Mg₂Ni₃Pt(21-31) surface [R-3m, no. 166] by DFT-r2SCAN → work function 3.93 eV
V5ReSi2 [P42/nnm] by DFT-r2SCAN → atomic volume 12.9 Å³/atom
RbCu₂TaSe₄ [I-4m2, no. 119] by r²SCAN+rVV10 → total magnetic moment per atom 0.00 μ_B/atom
Ag₅Ga₆O₁₂(101) surface [Pmmn, no. 59] by DFT-r2SCAN → work function 5.77 eV